| crystal | space group | case | method | remark | defect formation energy [eV] |
|---|---|---|---|---|---|
| Zn₈S₃Te₅ | No. 6 | neutral V_Zn center (site 8 of 8), 32 atoms per supercell, pure elements as reference | MACE-MPA-0+D3(BJ) (machine-learned potential) | - | 1.80 |
| AlYO₃ | No. 167 | neutral Al_Y center, 40 atoms per supercell, pure elements as reference | PET-OMat-S (machine-learned potential) | - | 3.23 |
| Mg2TiSn | P4/mmm | neutral Ti-on-Mg antisite, 32-atom cell, from the pure elements | GGA-PBEsol | - | 0.01 |
| NaSr2LaS4 | P2/m | neutral Sr vacancy (site 2 of 2), 32-atom cell, from the pure elements | BLYP | doubtful: it includes the strain energy of another functional's geometry | 6.94 |
| ZnCa₄Sr₃ | No. 123 | neutral Ca_Sr center (site 1 of 2), 32 atoms per supercell, pure elements as reference | HSE | doubtful: it includes the strain energy of another functional's geometry | -0.09 |
| Mg2InAl3O8 | C2/m | neutral Al vacancy (4-fold site), 28-atom cell, from the pure elements | r²SCAN | - | 12.75 |
| TiAgCuAl9 | P4mm | neutral Al vacancy (next to 8 Al, 2 Cu and 2 Ti), 24-atom cell, from the pure elements | r²SCAN | - | 1.28 |
| Cu₅Pd₆Ge | No. 71 | neutral V_Cu center (next to 8 Pd), 24 atoms per supercell, pure elements as reference | DFT-LDA | doubtful: it includes the strain energy of another functional's geometry | 1.35 |
| Pt₅Se₈Te₂ | No. 164 | neutral V_Pt center (site 2 of 3), 45 atoms per supercell, pure elements as reference | HSE06+D3(BJ) | doubtful: it includes the strain energy of another functional's geometry | 2.84 |
| In₂AuNi₂ | No. 156 | neutral V_Au center (11-fold site), 30 atoms per supercell, pure elements as reference | r²SCAN | - | 1.71 |
| CuCdAlS3 | Cm | neutral Al vacancy, 36-atom cell, from the pure elements | GAM | doubtful: it includes the strain energy of another functional's geometry | 3.13 |
| Sn₃Zn₆Ba₂ | No. 157 | neutral V_Zn center (7-fold site), 33 atoms per supercell, pure elements as reference | PET-MAD-S 1.6 (machine-learned potential) | - | 0.80 |